4H-SiC in P63mc, As on Si's site next to O on C's site, 4H polytype, charge +2, spin 1/2, on the hexagonal site of C and the quasi-cubic site of Si, about Cs symmetry, nucleus: C with 3 Si at 1.89 to 1.91 Å and 1 As at 1.90 Å, 1.9 Å from the atom with the most spin, mean of 2 alike by r2SCAN on HSE06 geometries (remark: in a test radical the isotropic part was over 25% off the all-electron value) → isotropic ¹³C hyperfine coupling a 16.1 MHz, axial ¹³C hyperfine coupling b (A∥ = a + 2b) 8.34 MHz
amorphous In-Ga oxide (In:Ga = 3:1), In atom (bonded to 5 O; 3.76 Å from the defect) at an O vacancy holding one H (charge -1; as H on metal; the missing O was bonded to 3 In and 1 Ga; nearest metals In at 2.0 Å, Ga at 2.1 Å, In at 2.5 Å, In at 3.3 Å and In at 3.6 Å) by LAK on r2SCAN geometries (remark: such values missed their lab check, which had only other elements; a learned potential made the glass; it may ionize in a larger cell; metals trap two of the electrons, and in HSE06 such forms are almost never as stable as charge +1; includes a lasting rearrangement of the glass) → quadrupole coupling C_Q of ¹¹⁵In 282 MHz
Ru_W–V_S complex in free-standing monolayer 2H-WS2 by rev-vdW-DF2 (remark: a lower bound, as the guest's own compounds aren't counted; not checked against measurements) → formation energy when neutral (W-rich, with Ru from hcp Ru) 2.96 eV, formation energy when neutral (S-rich, with Ru from hcp Ru) 1.72 eV
the gas-phase abstraction RhCl(CO)2 + SiCl3 → Rh(CO)2 + SiCl4 by transition-state theory with Eckart tunneling on ωB97M-V//ωB97X-D3(BJ) (remark: not checked against measurements; in ωB97M-V at 300 °C it's limited by collisions, so only an upper bound; part of the path wasn't followed, so the barrier may be higher; overstated, as the saddle lies below the reactants) → log10 of the rate constant in cm³ molecule⁻¹ s⁻¹ (100 °C, high-pressure limit) -9.6, log10 of the rate constant in cm³ molecule⁻¹ s⁻¹ (200 °C, high-pressure limit) -9.6, log10 of the rate constant in cm³ molecule⁻¹ s⁻¹ (300 °C, high-pressure limit) -9.5, log10 of the rate constant in cm³ molecule⁻¹ s⁻¹ (400 °C, high-pressure limit) -9.5